DFT results

Y4CGa2 [I4/mmm] by SevenNet-0 (machine-learned potential) (remark: doubtful: it relaxed to a cell whose proportions differ from the given one's by over 8%) => formation enthalpy -0.48 eV atom⁻¹
ordered RuSi0.5Ge0.5 [P2_1] by r2SCAN+SOC => formation enthalpy -0.44 eV atom⁻¹
PbMg7 [P-6m2] by r²SCAN => formation enthalpy -0.02 eV atom⁻¹
Ni2Nb [Fd-3m] by r²SCAN => formation enthalpy -0.16 eV atom⁻¹
C7H8N4Se [P2_1] by rVV10 => formation enthalpy -0.04 eV atom⁻¹
CrNb3 [C2/m] by AM05 (remark: doubtful: it includes the strain energy of another functional's geometry) => formation enthalpy 0.09 eV atom⁻¹
TiBaSe3 [P3m1] by r²SCAN => formation enthalpy -1.41 eV atom⁻¹
Sn4HfS7Se3 [P3m1] by LDA (remark: doubtful: it includes the strain energy of another functional's geometry) => formation enthalpy -0.67 eV atom⁻¹
Fe2RhIr5Zr8 [Cm] by PET-OMat-S (machine-learned potential) => formation enthalpy -0.66 eV atom⁻¹
Al2Ca2Te5 [P-3m1] by HSE06+D3(BJ) (remark: doubtful: it includes the strain energy of another functional's geometry) => formation enthalpy -1.03 eV atom⁻¹
Tl2SbBi [P-4m2] by rSCAN (remark: doubtful: it includes the strain energy of another functional's geometry) => formation enthalpy 0.11 eV atom⁻¹
GaAl2Ru12 [I4/m] by r²SCAN => formation enthalpy -0.06 eV atom⁻¹
PdRbCsGe2 [P-6m2] by HSE06 => formation enthalpy -0.14 eV atom⁻¹
HfN [P6_3/mmc], NiAs-type starting geometry by PBEsol => formation enthalpy -1.58 eV atom⁻¹; vs lab value: HfN (B1, Fm-3m): formation enthalpy = -1.91 eV/atom (298 K)
In5As3S3 [Pmm2] by PBEsol => formation enthalpy -0.33 eV atom⁻¹
SnCo4 [R-3m] by LDA => formation enthalpy 0.47 eV atom⁻¹